Calculated properties

Within PBEsol, the (100) surface of In4GaP5 [I-4] (9.1 Å film) is found to have a surface energy of 0.95 J/m^2.
The (0001) face of Ta2Co3Au2 [R-3m, #166] (6.6 Å thick layer) was studied in EAM (force field), where its surface energy equals 0.70 J/m^2.
The (111) face of NiCd3 [Pm-3m, #221] (9.5 Å thick layer) was studied in r2SCAN, where its mean nearest-neighbour (NN) spacing equals 2.757 angstrom, its slab thickness d between the centres of the outermost atoms equals 7.660 angstrom and its smallest interatomic separation equals 2.681 angstrom.
RuCoNiCu2Al5 [Amm2, #38] was studied in optB88-vdW (remark: doubtful: it includes the strain energy of another functional's geometry), where its ΔE_mix vs. Amm2 RuNi2Cu2Al5 and Amm2 RuCo2Cu2Al5 equals -6.198 meV per atom.
Within r2SCAN, ordered Mn3Si1.5Ge0.5 [R3m, #160] is found to have a formation energy per atom of -0.13 eV/atom.
A bismuth dopant on a germanium site (site 2 of 3) in IrGe4 [P3_121, #152] (1 of 24 replaced) was studied in HSE06, where its substitutional energy equals 0.69 eV.
Al2Si2S5O [Cm] was studied in BEEF-vdW (remark: doubtful), where its conduction-band effective mass equals 0.61 m₀.
A cobalt dopant on a calcium site in CaV2O5 [P2_1/m, #11] (1 of 4 replaced) was studied in r2SCAN+rVV10, where its net spin magnetization integrated over the cell equals 3 μ_B and its max. atomic spin moment m_s equals 2.570 μ_B.